alpha-dirubidium telluride, (010)-oriented surface, 5.5 Å thin film | vdW-DF3-opt2 (remark: doubtful: it includes the strain energy of another functional's geometry) | E_surf: 0.2 J m-2
MoZnInF6 (space group P312), (11-20)-oriented surface, 8.2 Å thin film | DFT-r2SCAN | E_surf: 0.5 J m-2
ordered Rb0.2Na0.8I (space group C2/m), (010)-oriented surface, 9.3 Å thin film | DFT-PBEsol | E_surf: 0.2 J m-2
Sc4SiTe3 (space group I4/mmm), (100) surface, 14.2 Å film | GAM (remark: doubtful: it includes the strain energy of another functional's geometry) | E_surf: 0.2 J m-2